{"formula": "amorphous form of In2O3", "case": "In atom (bonded to 6 O; to 5 O without the defect; 2.93 Å from the defect) at interstitial H (charge -1; as a hydroxyl; nearest metals In at 2.4 Å, In at 2.5 Å, In at 2.7 Å, In at 2.9 Å and In at 2.9 Å)", "xc": "LAK on r2SCAN geometries", "remark": "such values missed their lab check, which had only other elements; a learned potential made the glass; it may ionize in a larger cell; metals trap two of the electrons, and in HSE06 such forms are almost never as stable as charge +1; includes a lasting rearrangement of the glass", "¹¹⁵In quadrupolar coupling constant C_Q [MHz]": 155}
{"formula": "amorphous In-Ga-Zn oxide (In:Ga:Zn = 1:4:1)", "case": "O atom (bonded to 1 In, 1 Ga and 2 Zn; 3.80 Å from the defect) at an O vacancy (charge 0; the missing O was bonded to 3 Ga; nearest metals Ga at 2.2 Å, Ga at 2.3 Å, Ga at 2.3 Å, Zn at 2.8 Å and Ga at 3.1 Å)", "xc": "r2SCAN", "remark": "not checked against measurements; a learned potential made the glass; includes a lasting rearrangement of the glass; with the core hole its sign may differ", "O 1s binding energy shift in the initial-state approximation, relative to the O mean in the pristine film [eV]": -0.17, "initial-state O 1s core-level binding energy shift relative to the same atom in the defect-free structure [eV]": -0.31}
{"formula": "ordered Mg0.75Cd0.25Te", "sg": "P-43m", "case": "Bi(Te), chemically ordered alloy", "xc": "r2SCAN+rVV10", "remark": "the spin is unsure", "local magnetic moment on the Bi atom in charge state +1, within its PAW sphere [μ_B]": 0.86, "local magnetic moment on the Bi atom in charge state 0, within its PAW sphere [μ_B]": 0.44}
{"formula": "AsH3 precursor or reactant on an unpassivated monoclinic HfO2(001) surface", "case": "coverage 0.95 × 10¹⁴ cm⁻², molecular state", "xc": "r2SCAN+rVV10", "remark": "the surface is metastable, as it has a lower form", "surface distortion energy [eV]": 0.10, "energy cost of distorting the adsorbate from its free geometry to its adsorbed geometry [eV]": 0.07, "interaction energy (E_int) of the distorted fragments, adsorbate and surface [eV]": -0.99, "change in nonlocal dispersion energy on adsorption [eV]": -0.22, "ΔE_ZPE on adsorption [eV]": 0.07, "highest normal-mode wavenumber of the adsorbate in the harmonic approximation [cm^-1]": 2293}
{"formula": "w-AlN", "case": "Ca(Al)–v(N) pair, total magnetization (μB): 1 for q = -1, 0 for q = -2", "xc": "HISS", "remark": "a lower electronic state was found; such values missed their lab check", "full width at half maximum of the emission band at 0 K for hole capture at charge -2 [eV]": 0.55}
{"formula": "gas-phase ligand exchange MoHCp(CO)3 + Al(CH3)3 → Mo(CH3)Cp(CO)3 + AlH(CH3)2", "xc": "ωB97X-D3(BJ)", "ΔS‡ (298 K, 1 bar, singlet path, vs. separated reactants) [J/(mol K)]": -196.1, "change in zero-point energy on going from the free reactants to the singlet transition state [kJ mol⁻¹]": 5.2}
{"formula": "GaF3(01-12) with an extra GaF3 formula unit", "case": "ligand transfer F* + SiCl4 → Cl* + SiFCl3, which hands Cl to the added Ga atom (originally bonded to 6 F), simulation cell with a 2.01 nm² cross-section parallel to the surface", "xc": "HSE06-D3(BJ)//r2SCAN+rVV10", "remark": "not checked against measurements", "reactant adsorption energy before reaction (negative means binding) [eV]": -0.62, "ΔE from separated reactants to adsorbed products, prior to desorption [eV]": -0.26, "E_rxn for the most stable form of the surface found, isolated reactants to isolated products [eV]": -0.85}
{"formula": "hydroxylated monoclinic ZrO2 (001) facet with 7.5 μ-OH groups per nm²", "case": "surface O atom (bonded to H and 2 Zr, and to Hf of the adsorbate; 0.2 Å above the adsorbate-free surface's top heavy atom) beside the adsorbed product of the step O-Hf(C5H5)(NMe2)2* + H2O → O-Hf(C5H5)(NMe2)(OH)* + HNMe2 (earlier: HfCp(NMe2)3 binds at O-H and loses NMe2 as HNMe2), adsorbed at a surface density of 0.93 × 10¹⁴ per cm²", "xc": "r2SCAN ΔSCF on r2SCAN+rVV10 geometries", "remark": "its lab check passed, but had no case like this; the product may have lower forms", "EB(O 1s) (adsorbate-free surface E_vac = 0, calibrated to one experimental line) [eV]": 537.26, "O 1s chemical shift referenced to the substrate's own O 1s line [eV]": 2.23, "O 1s initial-state shift vs. the substrate line [eV]": 1.20, "ΔBE_final(O 1s) vs. substrate peak [eV]": 1.03}